compound	system	method	remark	ε(0/-1) − E_VBM, a-Al₂O₃ [eV]	ε(-1/-2) − E_VBM, a-Al₂O₃ [eV]
interstitial O near the interface of amorphous Al2O3 on amorphous SiO2	5.6 Å into the amorphous SiO2 from interface 1, bonded to 1 O + 1 Si at charge +1, bonded to 2 Si at charge -2	DFT-r2SCAN	one site in one model; a metastable level in HSE06; not converged with the cell's size; the same calculation in HSE06 missed its lab check	2.75	2.12